Formula; Space group; System; Theory; Remark; Result; lab value
perovskite lanthanum lutetium oxide; -; P_O (4-fold site), 1 in 24; DFT (r2SCAN); -; "cell spin magnetic moment 1 Bohr magnetons; maximum local spin moment 0.478 Bohr magnetons"; -
monoclinic Y₂PdGe; P2₁/m; (001) facet, 14.5 Å film; HSEsol; -; N(E) within ~0.2 eV of E_F 0.210 states/eV per atom; -
Mg2VBr6; C2/m; -; rev-vdW-DF2; -; net spin moment 0.33 μB/atom; -
tetragonal barium magnesium disilicate (Ba₂MgSi₂O₇); P-42₁m; -; hybrid DFT (HSE06); -; computed band gap 6.29 eV; Ba2MgSi2O7 (phase not stated): band gap = 7.44 eV (approximate, host of Eu-doped phosphor, photoluminescence excitation)
trigonal PbCdSnS₃; P3m1; -; hybrid DFT (HSE06); -; volume per atom 23.8 Å³ per atom; -
hexagonal indium(I) selenide (In₂Se); P6₃/mmc; (0001) facet, 22.5 Å film; DFT (LDA); doubtful: it includes the strain energy of another functional's geometry; γ_surf 0.38 J/m2; -
monoclinic Ba₂RuO₂Se₂; C2/m; (010) facet, 10.0 Å film; DFT (r2SCAN); -; "average nearest-neighbour interatomic distance 2.255 angstrom; slab thickness between the outermost nuclei 8.634 angstrom; shortest interatomic distance d_min 1.795 angstrom"; -
chalcopyrite cadmium tin arsenide; -; S_As, 1 in 20; SevenNet-0 (machine-learned potential); -; ΔE_sub -0.56 eV; -
Ta3WO6; R3; Hf substituting for Ta (site 3 of 3), 1 in 12; DFT (r2SCAN); -; doped-site bond distance d_avg, averaged over the 6 nearest neighbours 2.101 angstrom; -
ilmenite-type zinc metastannate; -; Hf_Zn, 1 in 8; rev-vdW-DF2; doubtful: it includes the strain energy of another functional's geometry; ΔE_sub -4.33 eV; -
hexagonal Ti₄InN₂S; P-6m2; Tl_In, 1 in 4; r2SCAN+D3(BJ)-ATM; -; ΔE_sub 0.51 eV; -
triclinic ordered Cu₂Si₀.₅Ge₀.₅S₃; P1; -; DFT (LDA); -; electron band mass 0.19 m₀; -
thortveitite-type yttrium disilicate; -; Nb_Si, 1 in 6; TM; -; "cell spin magnetic moment 1.001 Bohr magnetons; maximum local spin moment 0.655 Bohr magnetons"; -
Sr2PdAg; P4/mmm; -; hybrid DFT (HSE06); -; N(E) within ~0.4 eV of E_F 0.433 states/eV per atom; -
stannite copper zinc germanium selenide; -; Si_Se, 1 in 16; DFT (r2SCAN); -; ΔE_sub 2.31 eV; -
Ti3Ni4; R-3; Rh substituting for Ni (14-fold site), 1 in 16; DFT (r2SCAN); -; N(E) within ~0.4 eV of E_F 0.748 states/eV per atom; -
triclinic In₇P₄Sb₃; P1; Vac_P× (site 3 of 4), 28-atom cell; hybrid DFT (HSE06); -; computed gap between the highest occupied and lowest unoccupied levels 0.000 eV; -
Sc3PtC; Imma; -; r2SCAN-L; -; N(E) within ~0.4 eV of E_F 0.843 states/eV per atom; -
orthorhombic ordered Hf₂.₅Ti₀.₅Co₂Li₃; Amm2; -; DFT (r2SCAN); -; "mass per unit volume 7.731 g cm⁻³; average nearest-neighbour interatomic distance 2.543 angstrom; unit-cell parameter a 6.144 angstrom; b 12.13 angstrom; cell parameter along the c axis 7.020 angstrom; mean nearest-neighbour (NN) distance of hafnium for a coordination number of 12 2.889 angstrom"; -
monoclinic ordered Mg₄AuCu₂Al₀.₅Ga₀.₅; P2/m; -; PET-OMat-S (machine-learned potential); -; K_0 66 GPa; -
Cd7Se6Te; R3m; Cu substituting for Cd (site 5 of 7), 1 in 21; DFT (PBEsol); doubtful; "cell spin magnetic moment 0.323 Bohr magnetons; maximum local spin moment 0.072 Bohr magnetons"; -
monoclinic IrCoGe₂Si₂; C2/m; -; DFT (PBEsol); -; computed band gap 0.00 eV; -
orthorhombic ordered Cs₀.₅Rb₀.₅SrCl₃; Cmmm; -; PET-OMat-S+D3(BJ) (machine-learned potential); -; volume per atom 34.4 Å³ per atom; -
Zr2Ir6B; Fm-3m; (111) surface, 18.6 Å film; HSEsol; -; computed band gap 0.00 eV; -
CaVGe3; P63/mmc; (10-10) surface, 21.3 Å film; DFT (PBEsol); -; E_vac − E_F 4.15 eV; -
Sr5Ga2; C2/c; (100) surface, 9.0 Å film; BEEF-vdW; -; N(E) within ~0.2 eV of E_F 1.181 states/eV per atom; -
tetragonal Y₃AgZn₂; P4/mmm; (110) facet, 10.0 Å film; HISS; -; E_vac − E_F 3.50 eV; -
trigonal dimagnesium carbide (Mg₂C); P-3m1; -; DFT (PBEsol); -; N(E) within ~0.4 eV of E_F 0.314 states/eV per atom; -
La₃Pt₃P₂; -; thin film exposing the (001) face, about 8 Å thick (on the ordered crystal's own axes), with Pd for the outermost Pt; hybrid DFT (HSE06); -; N(E) within ~0.2 eV of E_F 0.257 states/eV per atom; -
tetragonal Ba₄Sr₄Ca₅; I4/m; -; DFT (PBEsol); -; formation energy 0.03 eV/atom; -
trigonal CsVS₂O₈; P-3; neutral vanadium on the sulfur site, 36-atom cell; DFT (PBEsol); -; "computed widest DOS gap near the Fermi level E_F 2.078 eV; computed gap between the highest occupied and lowest unoccupied levels 0.312 eV"; -
monoclinic Ta₂SnO₆; C2/c; Si_Sn, 1 in 4; DFT (r2SCAN); doubtful: the cell isn't fully relaxed; "computed widest DOS gap near the Fermi level E_F 1.337 eV; computed gap between the highest occupied and lowest unoccupied levels 1.337 eV"; -